crystal; space group; case; functional; result
LaMn9Si4; I4/mcm; -; DFT (PBE); "lattice parameter a 7.889 Å; unit cell dimension c 11.69 Å"
tetragonal In2WO6; P4_2/mnm, no. 136; biaxially strained by -2% in the (001) plane; PET-MAD-S 1.6 (machine-learned potential); cell volume per atom 12.0 A^3/atom